Calculated properties

Formula, Symmetry, System, Method, Remark, Result
reaction ScI3* + SiH3* → ScI2* + SiH3I* on Sc/Si-terminated ScSi(010) (axes c < a < b), -, -, r²SCAN+rVV10//rev-vdW-DF2, this method puts whole depositions too far uphill; a pose with a barely broken bond is lower, reaction energy with each species adsorbed separately 1.59 eV
tetragonal HfSiO₄ (hafnium(IV) silicate), "I4₁/amd, no. 141", "Si(Hf)–Si(Hf) center, charge +3, spin 3/2, about C1 symmetry, nucleus: Si with 4 O at 1.60 to 1.70 Å, 1.7 Å from the atom with the most spin", HSE06, the isotropic part lacks core polarization, eigenvalue of A(²⁹Si) closest to zero 10.1 MHz; median-magnitude eigenvalue of A(²⁹Si) 11.0 MHz; ²⁹Si A-tensor eigenvalue of greatest magnitude 11.6 MHz
"NH2 adsorbed on AlN(10-10), with one NH2 on each top Al and one H on each top N", -, "coverage 1.08 per nm², intact", ωB97M-V//r²SCAN+rVV10, not checked against measurements, "E_slab+ads − E_slab − E_ads,free -0.28 eV"
amorphous In-Ga-Zn oxide (In:Ga:Zn = 2:3:1), -, "O atom (bonded to 1 In, 2 Ga and 1 Zn; 2.96 Å from the defect) at an O vacancy (charge 0; the missing O was bonded to 1 In and 2 Ga; nearest metals Ga at 1.7 Å, Ga at 1.8 Å, In at 2.6 Å, In at 3.2 Å and Zn at 3.5 Å)", r2SCAN, not checked against measurements; a learned potential made the glass; with the core hole its sign may differ, initial-state O 1s core-level binding energy shift relative to the O average in the defect-free film 0.85 eV; initial-state ΔBE(O 1s) vs. the same atom without the defect -0.15 eV